Simulation summary

AcNi (P63/mmc)
functional: linear response in PBEsol
electron-phonon coupling constant λ: 0.49

Lu$_2$IrPd (#225)
functional: linear response in PBEsol
electron-phonon coupling constant λ: 0.17

LuScS$_2$ (#166)
functional: linear response in PBEsol
electron-phonon coupling constant λ: 0.74

Y$_2$RhAg (#123)
functional: linear response in PBEsol
electron-phonon coupling constant λ: 0.35

Na$_2$PtH$_3$ (#71)
functional: linear response in PBEsol
electron-phonon coupling constant λ: 0.33

ThPb3 (Pm-3m)
functional: linear response in PBEsol
electron-phonon coupling constant λ: 0.72

Li$_3$Pd$_2$H (#164)
functional: linear response in r2SCAN
electron-phonon coupling constant λ: 0.12

PbThTe (#139)
functional: linear response in PBEsol
electron-phonon coupling constant λ: 0.26

LaPtIn (P-62m)
functional: linear response in PBEsol
electron-phonon coupling constant λ: 0.47

CaPtH₂ (P4/mmm, no. 123)
functional: linear response in PBEsol
electron-phonon coupling constant λ: 0.44

CaCu$_2$ (#74)
functional: linear response in PBEsol
electron-phonon coupling constant λ: 0.19

PdAsS (#31)
functional: linear response in PBEsol
electron-phonon coupling constant λ: 0.53

LiHg$_5$ (#189)
functional: linear response in PBEsol
electron-phonon coupling constant λ: 1.05

Hf3Ru2Pd (P-3m1)
functional: linear response in r2SCAN
electron-phonon coupling constant λ: 0.51

CaRhSn$_2$ (#63)
functional: linear response in PBEsol
electron-phonon coupling constant λ: 0.28

NaPdH$_2$ (#123)
functional: linear response in PBEsol
electron-phonon coupling constant λ: 0.29